Cs4Ge2Cl4IBr3 (Amm2) by MGGAC → refractive index at 193 nm 1.623
C10H8I2N2Pt (C2/c), at 2 GPa by r2SCAN+D3(BJ)-ATM → calculated band gap 1.68 eV